EtCp + O → cyclo[C(CH₂CH₂)CHCHCHCH] + OH (all species adsorbed on Mo(110))
functional: harmonic transition-state theory on RPBE//rev-vdW-DF2
log10 of the forward rate constant in s⁻¹ (200 °C, per site at unit coverages): -4.7
log10 of the forward rate constant in s⁻¹ (300 °C, per site at unit coverages): -1.8
log10 of the forward rate constant in s⁻¹ (400 °C, per site at unit coverages): 0.3
log10 of the backward rate constant in s⁻¹ (300 °C, per site at unit coverages): 7.5

surface step CH₃C(C)CHC(C)CH₃* + O* → CH₃C(C)CHC(C)CH₂* + OH* on the (0001) face of ruthenium
functional: harmonic transition-state theory on r²SCAN+rVV10//rev-vdW-DF2
remark: the same calculation in rev-vdW-DF2 missed its lab check on barriers; the barrier may be too low, as DFT didn't follow the whole path
log10 of the forward rate constant in s⁻¹ (200 °C, per site at unit coverages): -5.7
log10 of the forward rate constant in s⁻¹ (300 °C, per site at unit coverages): -2.4
log10 of the forward rate constant in s⁻¹ (400 °C, per site at unit coverages): -0.1
log10 of the backward rate constant in s⁻¹ (300 °C, per site at unit coverages): 4.2